| Formula | Symmetry | Case | Theory | Result |
|---|---|---|---|---|
| Al3LuO6 | R3 | - | an independent-particle absorption spectrum (r2SCAN, shifted to HSE06's gap) | electronic permittivity by independent particles 3.31; long-wave birefringence by independent particles 0.032; long-wave refractive index by independent particles 1.82; birefringence at 589 nm, if that lies below the direct gap 0.033; refractive index at 589 nm, if that lies below the direct gap 1.84; spread of the onset of absorption between polarisations 0.13 eV |
| delafossite copper gallium oxide | - | - | an independent-particle absorption spectrum (r2SCAN, shifted to HSE06's gap) | electronic permittivity by independent particles 4.55; long-wave birefringence by independent particles 0.223; long-wave refractive index by independent particles 2.13; spread of the onset of absorption between polarisations 0.05 eV; calculated height of the onset of absorption above the band gap 2.00 eV |
| Sn8Ga5KO16 | I-4 | - | r2SCAN with independent particles and HSE06's gap | electronic permittivity by independent particles 3.58; Abbe number 12.7; spread of the onset of absorption between polarisations 0.19 eV; limiting solar efficiency of a film 500 nm thick 2.4 %; absorption coefficient at 589 nm 0.00 per μm |
| PtRb2Cl4F2 | I4/mmm | - | r2SCAN+rVV10 with independent particles and HSE06's gap | electronic permittivity by independent particles 3.26; Abbe number 22.2; spread of the onset of absorption between polarisations 0.47 eV; absorption coefficient at 589 nm 0.00 per μm |
| CaAl2P2 | P63/mmc | - | an independent-particle absorption spectrum (r2SCAN, shifted to HSE06's gap) | electronic permittivity by independent particles 8.80; long-wave birefringence by independent particles 0.083; long-wave refractive index by independent particles 2.97; spread of the onset of absorption between polarisations 0.17 eV; calculated height of the onset of absorption above the band gap 1.64 eV |
| TaOI2 | C2/m | - | an independent-particle absorption spectrum (r2SCAN, shifted to HSE06's gap) | electronic permittivity by independent particles 6.49; long-wave birefringence by independent particles 0.376; long-wave refractive index by independent particles 2.55; calculated height of the onset of absorption above the band gap 0.53 eV |
| sulvanite-type copper tantalum sulfide | P-43m | - | r2SCAN+rVV10 with independent particles and HSE06's gap | electronic permittivity by independent particles 6.23; Abbe number 11.6; spread of the onset of absorption between polarisations 0.00 eV; limiting solar efficiency of a film 500 nm thick 1.3 %; absorption coefficient at 589 nm 0.00 per μm |
| BaS3 (barium trisulfide) | P-421m | - | r2SCAN+rVV10 with independent particles and HSE06's gap | electronic permittivity by independent particles 5.71; spread of the onset of absorption between polarisations 0.69 eV; limiting solar efficiency of a film 500 nm thick 9.6 %; absorption coefficient at 589 nm 0.00 per μm |
| CdMgO2 | Fd-3m | gap: HSE06, wavelength: 589, thickness: 500 | r2SCAN with independent particles and HSE06's gap | electronic permittivity by independent particles 3.91 |
| LiInSe2 (lithium indium diselenide) | R-3m | - | r2SCAN+rVV10 with independent particles and r2SCAN+rVV10's gap | electronic permittivity by independent particles 7.89; spread of the onset of absorption between polarisations 0.06 eV |
| ScAgCs2Cl6 | Fm-3m | - | r2SCAN+rVV10 with independent particles and HSE06's gap | electronic permittivity by independent particles 3.21; Abbe number 34.3; spread of the onset of absorption between polarisations 0.00 eV; absorption coefficient at 589 nm 0.00 per μm |
| Cs2S2O7 (cesium pyrosulfate) | P1 | gap: HSE06, wavelength: 589, thickness: 500 | PBEsol with independent particles and HSE06's gap | electronic permittivity by independent particles 2.40 |
| antiperovskite Ca3PN | Pnma | - | r2SCAN+rVV10 with independent particles and HSE06's gap | electronic permittivity by independent particles 6.37; spread of the onset of absorption between polarisations 0.10 eV; absorption coefficient at 589 nm 0.25 per μm |
| TiCdCs2Se4 | Fddd | - | r2SCAN with independent particles and HSE06's gap | electronic permittivity by independent particles 4.38; Abbe number 10.8; spread of the onset of absorption between polarisations 0.10 eV; limiting solar efficiency of a film 500 nm thick 2.2 %; absorption coefficient at 589 nm 0.00 per μm |
| defect chalcopyrite cadmium indium selenide | - | - | r2SCAN+rVV10 with independent particles and r2SCAN+rVV10's gap | electronic permittivity by independent particles 7.21; spread of the onset of absorption between polarisations 0.11 eV |
| orthorhombic antimony trioxide | Pccn | - | r2SCAN with independent particles and HSE06's gap | electronic permittivity by independent particles 4.68; Abbe number 17.4; spread of the onset of absorption between polarisations 0.40 eV; limiting solar efficiency of a film 500 nm thick 1.9 %; absorption coefficient at 589 nm 0.00 per μm |